Calculated properties

Task: estimate the r2SCAN for the defects, against the other code's G0W0 band edges result for aluminum antimonate (AlSbO₄) (No. 113).
Answer: n-type dopability limit EC − EF (EC from one-shot GW) 1.09 eV